Computed values

Compound & Symmetry & Case & Theory & Remark & Result \\
\hline
scandium nickel tin telluride Sc2Ni2SnTe & R3m & neutral hydrogen interstitial, 24-atom cell, from the pure elements & DFT-PBEsol & - & defect formation energy 0.38 eV \\
NaCl-type scandium monoarsenide & - & neutral scandium monovacancy, 32-atom cell & DFT-r2SCAN & - & N(E) within ~0.4 eV of EF 0.218 states/eV per atom \\
intermetallic FePt2Co & P4/mmm & manganese replacing iron, 1 in 8 & DFT-PBEsol & - & substitutional energy -0.13 eV \\
FeCu & P4/mmm & (110) surface, 5.2 Å film & DFT-PBEsol & - & net spin moment 1.43 μB per atom \\
Si2Ge2H & - & two-dimensional structure & DFT-r2SCAN & - & calculated direct band gap 1.102 eV \\
silicon(IV) oxide (SiO2) & Cc & (010) surface plane, 4.4 Å film & DFT-PBE & - & mean nearest-neighbour distance 1.638 Å; height difference between the highest and lowest nuclei in the film 2.278 Å; closest atom–atom distance 1.618 Å \\
ThTi2O6 & C2/c & neutral Th interstitial, 36-atom cell & HSEsol & - & calculated largest spacing between adjacent energy levels near the Fermi level 3.172 eV; calculated occupied-unoccupied gap 1.159 eV \\
TiGeSi & Imm2 & - & DFT-PBE & - & atomic volume 15.3 Å³/atom \\
Si2CGe & Pmn21 & neutral Si vacancy (4-fold site), 32-atom cell & DFT-PBE & - & N(E) within ~0.4 eV of EF 0.109 states/eV per atom \\
ordered PtS0.5Se1.5 & Pm & gallium replacing platinum (next to 2 S and 4 Se), 1 in 8 & rev-vdW-DF2 & - & lattice parameter a 5.023 Å; lattice parameter b 3.730 Å; unit-cell edge length c 6.441 Å; average of the 6 shortest interatomic distances from the doping site 2.561 Å; relative change in volume per atom 0.665 % \\
TaSbNbAsO10 & Amm2 & - & DFT-PBE & - & formation energy per atom -1.86 eV atom⁻¹ \\
luzonite-type Al0.25Ga0.75As & - & - & GFN1-xTB (tight binding) & - & atomic volume 23.4 Å³/atom \\
tantalum(III) nitride (TaN) & P6_3/mmc & (10-10) surface plane, 5.0 Å film & r2SCAN+rVV10 & doubtful: it includes the strain energy of another functional's geometry & specific surface energy 2.57 J m⁻² \\
Al3B2P2As3 & R3m & (11-20) surface, 7.5 Å film & DFT-PBEsol & - & electron affinity χ 4.40 eV \\
HfSnSi2O8 & I-4 & - & MACE-MPA-0 (machine-learned potential) & - & bulk elastic modulus 215 GPa \\
AgPS3 & C2/m & - & MS2 & doubtful: it includes the strain energy of another functional's geometry & formation energy per atom -0.16 eV atom⁻¹ \\